Calculated properties

PET-OMAD-S (machine-learned potential) run on Ga₅NP₄ (space group I4̄, no. 82) finished: K0 = 93 GPa
MACE-MPA-0 (machine-learned potential) run on CsK₄CuO₂S (space group P4/mmm, no. 123) finished: K0 = 21 GPa
MACE-MPA-0 (machine-learned potential) run on Fe₂CoPd₂Ni (space group P4mm, no. 99) finished: K0 = 174 GPa
PBEsol run on Ti₂NbB₂ (space group P4/mbm, no. 127) finished: K0 = 204 GPa
PET-MAD-S 1.6 (machine-learned potential) run on CuZnAs (space group P6₃mc, no. 186) finished: K0 = 79 GPa
PBEsol run on half-Heusler LiInGe finished: K0 = 48 GPa
PBEsol run on HfAgZn (space group P4/nmm, no. 129) finished: K0 = 117 GPa
LDA run on TaPtAl (space group F4̄3m, no. 216) finished: K0 = 196 GPa
rVV10 run on Hf₅InN₄ (space group Pm, no. 6) finished: K0 = 159 GPa
MACE-MPA-0 (machine-learned potential) run on ZrNiCu (space group I4mm, no. 107) finished: K0 = 130 GPa
MACE-MPA-0 (machine-learned potential) run on CsRbSiH₆ (space group F4̄3m, no. 216) finished: K0 = 17 GPa
SevenNet-0 (machine-learned potential) run on Sc2NiAg (space group P4/mmm) finished: K0 = 84 GPa
MACE-MPA-0 (machine-learned potential) run on Ti₆GaN (space group R3̄, no. 148) finished: K0 = 122 GPa
PET-OMat-S (machine-learned potential) run on InGa₅P₄As₂ (space group P1, no. 1) finished: K0 = 66 GPa
HSE06 run on AgCuAl4 (space group P4/mmm) finished: K0 = 93 GPa
MACE-MPA-0 (machine-learned potential) run on GeB₂ZrS₃O₃ (space group P1, no. 1) finished: K0 = 27 GPa
PBEsol run on Sr₄ZnCd (space group Cmmm, no. 65) finished: K0 = 20 GPa
PBEsol run on CaTaNO₂ (space group P4mm, no. 99) finished: K0 = 126 GPa
PET-OMat-S (machine-learned potential) run on B2NP (space group Pmn21) finished: K0 = 224 GPa
PET-OMat-S (machine-learned potential) run on TlGeI₃ (space group R3̄, no. 148) finished: K0 = 6 GPa
SevenNet-0+D3(BJ) (machine-learned potential) run on Sc₄Al₃InO₁₂ (space group P1̄, no. 2) finished: K0 = 192 GPa
PBEsol run on K₂HgCl₄ (space group C2/m, no. 12) finished: K0 = 19 GPa
SevenNet-l3i5 (machine-learned potential) run on Zr₈CN (space group Fm3̄m, no. 225) finished: K0 = 119 GPa
SevenNet-0 (machine-learned potential) run on Mg₂SiTe₂Se₂ (space group Fmm2, no. 42) (remark: doubtful: it relaxed to a cell whose proportions differ from the given one's by over 8%) finished: K0 = 27 GPa